{"formula": "amorphous In-Ga-Zn-O (In:Ga:Zn = 1:3:2)", "case": "O atom (bonded to 2 Ga and 1 Zn at 1.83 to 2.02 Å) (the higher in coupling of 2 such), quenched structure 5, no defects", "xc": "LAK on r2SCAN geometries", "remark": "such values missed their lab check; a learned potential made the glass", "¹⁷O NMR quadrupolar coupling parameter C_Q [MHz]": 5.67}